DFT results

At the DFT-PBEsol level, a substitutional Bi impurity at the Se site (BiSe) (next to 3 Cr and 1 Cu) in CuInCr₄Se₈ (space group I-4m2, no. 119) (1 in 16) shows an a-axis length of 7.462 Å, a unit-cell edge length c of 10.51 Å, a ⟨d⟩ from the doped site to its 4 NNs of 2.681 Å and a relative change in volume per atom of 1.097 %. At the HISS level, the (100) surface of ZrAg5 (space group C2/m) (13.1 Å film) (remark: doubtful: it includes the strain energy of another functional's geometry) shows a γ_surf of 1.1 J m⁻². At the DFT-HSE06 level, a substitutional C impurity at the N site (CN) (site 3 of 4) in NbW₃Al₂N₆ (space group R3, no. 146) (16.7% C) shows a D(E) averaged from about 0.4 eV below to about 0.4 eV above E_F of 0.220 states/eV per atom. According to DFT-PBEsol, CaMg₃ (10-11) (space group P6₃/mmc, no. 194) (11.8 Å film) has a D(E) averaged from about 0.2 eV below to about 0.2 eV above E_F of 0.671 states/eV per atom. At the DFT (LDA) level, Ca₃MgIn₄ (110) (space group P4/mmm, no. 123) (13.1 Å film) (remark: doubtful: the cell's symmetry or starting geometry may have kept it from a lower structure) shows a D(E) averaged from about 0.2 eV below to about 0.2 eV above E_F of 0.446 states/eV per atom. At the DFT-r2SCAN level, the neutral Ta vacancy (VTa) (site 3 of 3) in Ta₅WAl₂C₄ (space group P-3m1, no. 164) (48-atom cell) shows an average nearest-neighbor outward relaxation at the defect site of 0.045 Å and a maximum host-atom displacement of 0.079 Å. According to MACE-MPA-0 (machine-learned potential), Cs₃TaS₂Se₂ (space group Fmm2, no. 42) has a Γ-point frequency of the computational cell's topmost phonon branch of 404.9 cm^-1. According to DFT-HSE06, the neutral Si vacancy (VSi) (9-fold site) in Hf₃Cu₄Si₄ (space group C2/m, no. 12) (33-atom cell, from the pure elements) (remark: doubtful: it includes the strain energy of another functional's geometry) has an E_form of 2.5 eV. According to DFT-r2SCAN, iron(III) oxide (space group R-3c, no. 167) has a D(E) averaged from about 0.4 eV below to about 0.4 eV above E_F of 0.284 states/eV per atom, a spin polarization near E_F of -97.53 % and a maximum local spin moment of 0.919 μ_B. In the lab, Fe2O3 (R-3c) shows an ordered moment of 5 μB (α, corundum, for Fe, approximate, neutron diffraction). According to DFT-r2SCAN, a substitutional Bi impurity at the Zn site (BiZn) in KZnB₃O₆ (space group P-1, no. 2) (1 in 4) has a ΔE_sub of 2.8 eV. According to vdW-DF2, a (100) film of AgAl (about 9 Å thick ({110} on the underlying cubic axes)) has a vacuum work function of 4.4 eV. At the DFT-HSE06 level, K₂Pt (110) (space group Fm-3m, no. 225) (10.6 Å film) shows a calculated E_gap of 2.0 eV. According to DFT-PBEsol, Ru₄Rh (space group P-3m1, no. 164) has a calculated E_gap of 0.0 eV. At the SG4 level, iridium (11-20) (space group R-3m, no. 166) (10.8 Å film) (remark: doubtful: it includes the strain energy of another functional's geometry) shows a γ_surf of 3.4 J m⁻². According to DFT-PBEsol, a substitutional Nb impurity at the Hf site (NbHf) in Sc₃HfPd₄ (space group R-3m, no. 166) (1 in 4) has a ΔE_sub of 1.4 eV. According to DFT-PBEsol, Zr₂GeSiO₈ (space group P2/m, no. 10) has a volume per atom of 11 Å^3/atom. According to DFT-HSE06, a (001) slab of MnNi₂ (about 11 Å thick ({100} on the underlying cubic axes)) has a calculated E_gap of 0.0 eV. According to DFT-r2SCAN, the (110) surface of CoCuAl2 (space group Fm-3m) (10.2 Å film) has a γ_surf of 1.6 J m⁻². At the PET-OMat-S (machine-learned potential) level, Cr₂Co₂Ni₃Pt (space group Fmmm, no. 69) shows a bulk modulus of 171 GPa. According to DFT (LDA), Sc₆Zr₂O (100) (space group C2/m, no. 12) (17.4 Å film) has a D(E) averaged from about 0.2 eV below to about 0.2 eV above E_F of 1.312 states/eV per atom. According to DFT-r2SCAN, Rh₂ZnIn₂ (100) (space group P4/mbm, no. 127) (6.5 Å film) has a γ_surf of 1.8 J m⁻². At the DFT-HSE06 level, a substitutional Se impurity at the S site (SeS) (next to 4 Ba and 2 La) in Ba₅La₃S₈ (space group R-3m, no. 166) (1 in 16) shows a ΔE_sub of 0.2 eV. At the PET-OMat-S (machine-learned potential) level, Y₅RhPd₄ (space group P4/mmm, no. 123) shows a ΔH_f of -0.9 eV per atom. At the MACE-MPA-0 (machine-learned potential) level, the (110) surface of MnFePtNi3 (space group P4mm) (3.7 Å film) shows a γ_surf of 1.9 J m⁻².